DFT results

DFT-r2SCAN run on TiHf5C5 [C2/m, No. 12] finished: intensity reflection coefficient at 450 nm = 44 %, intensity reflection coefficient at 550 nm = 47 %, intensity reflection coefficient at 633 nm = 51 %, intensity reflection coefficient at 650 nm = 50 %
DFT-r2SCAN run on CuNiSe4 [C2/m] finished: intensity reflection coefficient at 450 nm = 62 %, intensity reflection coefficient at 550 nm = 70 %, intensity reflection coefficient at 633 nm = 71 %, intensity reflection coefficient at 650 nm = 71 %
DFT-r2SCAN run on TaBi2YO8 [Cmmm, No. 65] finished: intensity reflection coefficient at 450 nm = 19 %, intensity reflection coefficient at 550 nm = 19 %, intensity reflection coefficient at 633 nm = 14 %, intensity reflection coefficient at 650 nm = 14 %
DFT-r2SCAN run on Nb2ZnIn [P4/mmm] finished: intensity reflection coefficient at 450 nm = 50 %, intensity reflection coefficient at 550 nm = 49 %, intensity reflection coefficient at 633 nm = 50 %, intensity reflection coefficient at 650 nm = 51 %